According to HSE06 ΔSCF, an O atom (bonded to 1 Si at 1.62 Å and 1 Hf at 1.96 Å with an angle of 141°; 3.8 Å from the defect's centre; 0.7 Å into the amorphous SiO2 from the interface) at interstitial O (charge -2; 1.1 Å into the amorphous HfO2 from the interface) in a stack of all-amorphous HfO$_2$-on-SiO$_2$ stack (remark: atoms' shifts narrowly missed their lab check; one small model of the interface; includes this model's interface dipole) has an O 1s chemical shift from the average binding energy in the bulk-like region of the amorphous HfO$_2$ in the absence of the defect of 0.13 eV.

At the PBEsol ΔSCF on HSE06 geometries level, an O atom (bonded to 1 Ga at 1.89 Å and 2 In at 2.06 to 2.12 Å; 4.4 Å from the defect's centre; 4.4 Å into the amorphous InGaZnO4 from the interface) at C on O's site with added H (charge +5; 2.7 Å into the amorphous InGaZnO4 from the interface) in a stack of all-amorphous Al$_2$O$_3$-on-InGaZnO$_4$ stack (remark: atoms' shifts narrowly missed their lab check; one small model of the interface; includes a wider rearrangement of the stack; atoms move off their sites) shows an O 1s chemical shift from the average binding energy in the bulk-like region of the amorphous InGaZnO$_4$ in the absence of the defect of 0.21 eV, an initial-state part of ΔE$_B$(O 1s) w.r.t. the mean E$_B$ of interior sites in amorphous InGaZnO$_4$ with the defect absent of 0.08 eV and a final-state contribution to the O 1s core-level shift relative to the mean line inside defect-free amorphous InGaZnO$_4$ of 0.13 eV.

According to LAK ΔSCF on r²SCAN geometries, the O atom (of those within 4 Å) whose 1s level changes most at interstitial H (charge -1) in amorphous mixed oxide of indium, gallium and zinc in the atomic proportions 1:2:1 (remark: not checked against measurements; a learned potential made the glass; without the cell's charged background, about 0.2 eV higher per unit of positive charge; most sites include a lasting rearrangement of the glass; most sites probably have a lower form) has an O 1s XPS binding-energy shift from the element's mean in the defect-free film (31-site average) of -0.24 eV, an O 1s BE shift vs. the defect-free film's O mean (lowest of 31 sites) of -0.88 eV, an O 1s chemical shift with respect to the average O 1s binding energy in the defect-free film, highest of 31 sites of 0.76 eV, a mean core-level binding-energy shift ΔE$_B$ of O 1s (6 sites bonded to 2 Ga and 1 Zn, zero at the O average of the defect-free film) of -0.40 eV, a mean core-level binding-energy shift ΔE$_B$ of O 1s (4 sites bonded to 1 In and 2 Ga, zero at the O average of the defect-free film) of -0.50 eV and an O 1s ⟨ΔE$_b$⟩ over the 4 sites with bonds to 1 In, 2 Ga and 1 Zn (zero at the mean O binding energy of the film without defects) of -0.01 eV.

At the HSE06 ΔSCF on r²SCAN geometries level, an O atom (neighbours Ga at 1.81 Å (which has 4 O), Ga at 1.85 Å (3 O), In at 2.24 Å (6 O); 3.26 Å from the defect) at an O vacancy (charge 0; the missing O was bonded to 1 In and 2 Ga; nearest metals Ga at 1.7 Å, Ga at 1.8 Å, In at 2.6 Å, In at 3.2 Å and Zn at 3.5 Å) in amorphous In-Ga-Zn oxide (In:Ga:Zn = 2:3:1) (remark: not checked against measurements; a learned potential made the glass) shows an O 1s binding energy relative to the average for oxygen in the defect-free film of -0.27 eV.

At the LAK ΔSCF on r²SCAN geometries level, an O atom (neighbours Zn at 1.98 Å (which has 4 O), Ga at 2.01 Å (5 O), In at 2.14 Å (5 O), In at 2.37 Å (4 O); 2.31 Å from the defect) at an O vacancy with one H 4.0 Å away (charge -1; as H on metal; the missing O was bonded to 2 In and 2 Zn; the metals nearest to the vacant site are In at 1.3 Å, In at 1.7 Å, In at 2.8 Å, Zn at 3.8 Å and Ga at 3.8 Å) in amorphous mixed oxide of indium, gallium and zinc in the atomic proportions 3:1:2 (remark: not checked against measurements; a learned potential made the glass; metals trap two of the electrons, and in HSE06 such forms are almost never as stable as charge +1; without the cell's charged background, about 0.2 eV higher per unit of positive charge) shows an O 1s binding energy relative to the average for oxygen in the defect-free film of -0.91 eV.

At the r²SCAN ΔSCF on HSE06 geometries level, an O atom (bonded to 3 Zr at 2.04 to 2.21 Å; 2.0 Å from the defect's centre; 1.0 Å into the amorphous ZrO2 from the interface) at an O vacancy (charge +1; spin moment 1 μB; 1.8 Å into the amorphous ZrO2 from the interface) in a stack of all-amorphous ZrO$_2$-on-Al$_2$O$_3$ stack (remark: atoms' shifts narrowly missed their lab check; one small model of the interface; the mean of any spin-split line) shows a ΔBE (O 1s, same atom, with defect minus without) of 0.49 eV.

According to PBEsol ΔSCF on r²SCAN+rVV10 geometries, an O atom (in C5H2F6O2; bonded to C, and to Si of the surface; accepting an H bond from O) of reacted hexafluoroacetylacetone (enol) (inserted into a surface Si-Si bond) on Si(100)-(2×1) slab with one NH$_2$ at the same end of every dimer in a row and one H at the opposite end (coverage 0.85 per nm²) (remark: not checked against measurements; other products may be lower) has an O 1s binding energy shift with respect to O bonded to C in Hhfac vapor of -2.50 eV.

According to HSE06 ΔSCF on r²SCAN+rVV10 geometries, an O atom (in C8H20N2OTa; bonded to H and Ta) of the adsorbed product of the step O-Ta(NtBu)(NEt2)2* + H2O → O-Ta(NtBu)(NEt2)(OH)* + HNEt2 (earlier: Ta(NtBu)(NEt2)3 binds at O-H and loses NEt2 as HNEt2) on OH-terminated amorphous Ta$_2$O$_5$ (4.7 OH nm⁻²) (coverage 0.79 per nm²) (remark: not checked against measurements; one small patch, and a learned potential made the glass; the surface is metastable, as it has a lower form; the product may have lower forms) has an O 1s chemical shift referenced to the oxygen atom bonded to 2 H in the free H$_2$O molecule of -2.94 eV.

At the r²SCAN ΔSCF level, an O atom (of a hydroxyl; neighbours Ga at 1.95 Å (which has 5 O), Ga at 1.99 Å (5 O); H at 0.974 Å; 0.97 Å from the defect) at interstitial H (charge +1; as a hydroxyl; nearest metals Ga at 2.5 Å, Ga at 2.5 Å, Ga at 3.3 Å, Zn at 3.4 Å and Ga at 3.5 Å) in amorphous mixed oxide of indium, gallium and zinc in the atomic proportions 1:3:2 (remark: a learned potential made the glass; without the cell's charged background, about 0.2 eV higher per unit of positive charge) shows an O 1s binding energy relative to the average for oxygen in the defect-free film of 2.11 eV.

According to HSE06 ΔSCF, an O atom (bonded to 3 Al at 1.80 to 2.09 Å; 3.9 Å from the defect's centre; 2.7 Å into the amorphous Al2O3 from the interface) at interstitial H (charge +1; 0.1 Å into the amorphous Al2O3 from the interface) in a stack of all-amorphous Al$_2$O$_3$-on-SiO$_2$ stack (remark: atoms' shifts narrowly missed their lab check; one small model of the interface; includes a wider rearrangement of the stack) has a ΔBE (O 1s, same atom, with defect minus without) of 1.36 eV.

According to HSE06 ΔSCF, an O atom (bonded to 2 Si at 1.60 to 1.70 Å with an angle of 155°; 3.1 Å from the defect's centre; 1.0 Å into the amorphous SiO2 from the interface at the Si face (0001) of 4H-SiC) at an O vacancy with added F (charge -1; 0.8 Å into the amorphous SiO2 from the interface at the Si face (0001) of 4H-SiC) in a stack of SiO$_2$ on 4H-SiC(0001) and (000-1) (remark: atoms' shifts narrowly missed their lab check; one small model of the interface; the passivant doesn't stay bonded at the defect) has a ΔBE (O 1s, same atom, with defect minus without) of -1.22 eV.

At the HSE06 ΔSCF on r²SCAN geometries level, an O atom (neighbours Ga at 1.85 Å (which has 5 O), Ga at 1.89 Å (4 O), Ga at 1.90 Å (5 O); 2.39 Å from the defect) at an O vacancy (charge +2; the missing O was bonded to 4 Ga; nearest metals Ga at 2.0 Å, Ga at 2.1 Å, Ga at 2.5 Å, Ga at 2.7 Å and Ga at 3.1 Å) in Ga$_2$O$_3$ with an amorphous structure (remark: not checked against measurements; a learned potential made the glass; without the cell's charged background, about 0.2 eV higher per unit of positive charge) shows an O 1s binding energy relative to the average for oxygen in the defect-free film of 0.38 eV.